compound & system & method & remark & quadrupole coupling C_Q of ¹¹⁵In [MHz] \\
\hline
InGaZnO4 in the amorphous phase & In atom (bonded to 6 O; 3.17 Å from the defect) at interstitial H (charge -1; as H on metal; nearest metals Zn at 1.8 Å, In at 1.8 Å, In at 2.6 Å, In at 3.2 Å and Ga at 3.3 Å) & LAK on r2SCAN geometries & such values missed their lab check, which had only other elements; a learned potential made the glass; usually not the lowest form at this charge; includes a lasting rearrangement of the glass & 150 \\